DFT (LDA) predicts that W2Mo2Si5Ge3 (I4mm) (remark: doubtful: it includes the strain energy of another functional's geometry) has an energy relative to the composition-weighted average of WMoGe4 and WMoSi4 in their P4/mmm forms of 18.68 meV per atom.